First-principles data

optB86b-vdW on r²SCAN geometries predicts that Co on Mo's site in MoN [Pnma] (rich limits set by the pure elements or spontaneous vacancies, ignoring other compounds) (remark: not checked against measurements; the perfect host can distort, which makes this less sure) has a solution energy (Mo-rich, Co from bulk Co) of 1.59 eV and a solution energy (N-rich, Co from bulk Co) of 0.51 eV.